[optB88-vdW] Sr3CaCl4Br4 [Cm]: ΔE_mix vs. P21/m SrClBr and P21/m CaClBr = 4.225 meV/atom